Simulation summary

LAK on r2SCAN geometries predicts that an O atom (bonded to 2 In, 1 Ga and 1 Zn; to 3 In, 1 Ga and 1 Zn without the defect; 2.33 Å from the defect) at an O vacancy (charge +2; the missing O was bonded to 3 In and 1 Ga; nearest metals Ga at 2.1 Å, In at 2.3 Å, In at 2.4 Å, In at 2.5 Å and Zn at 3.1 Å) in amorphous InGaZnO4 (remark: such values missed their lab check; a learned potential made the glass; includes a lasting rearrangement of the glass) has a quadrupole coupling C_Q of ¹⁷O of -1.59 MHz.